DFT results

Formula	Symmetry	Case	Functional	Theoretical band-gap energy [eV]
barium yttrium bismuth oxide (Ba4YBiO8)	No. 65	-	DFT-LDA	1.8
HfZrIr2Co2In2	P-4m2	-2.4% biaxial strain in the (001) plane	PBEsol+DMFT	0.0